lanthanum manganese iron sulfide La3MnFeS7 (P63), (10-10) slab, top layer a half layer of Mn, then S
functional: r2SCAN
tensile surface stress averaged over directions: 0.1 N/m

lanthanum zirconium sulfide La2ZrS5 (Pnma), (011) slab, top layer La, then S
functional: r2SCAN
tensile surface stress averaged over directions: 1.2 N/m

Sc4SbTe3 (I4/mmm), (100) slab, top layer Sc4SbTe3, then Sc4SbTe3
functional: r2SCAN+rVV10
tensile surface stress averaged over directions: 1.4 N/m

α-Po, (110) slab, top layer Po, then Po
functional: r2SCAN+rVV10
tensile surface stress averaged over directions: 0.6 N/m

tungsten phosphide W3P (I-42m), (101) slab, top layer a half layer of P, then W
functional: r2SCAN
tensile surface stress averaged over directions: 2.9 N/m

CsCl-type AuZn, (100) slab, top layer a half layer of Zn, then Au
functional: r2SCAN
tensile surface stress averaged over directions: 1.4 N/m

delafossite CuTaN2, (01-15) slab, top layer a half layer of Cu, then TaN2
functional: r2SCAN
tensile surface stress averaged over directions: 0.9 N/m

tetragonal Mn3Ge (I4/mmm), (112) surface, ending in Mn3Ge over Mn3Ge
functional: r2SCAN
tensile surface stress averaged over directions: -0.8 N/m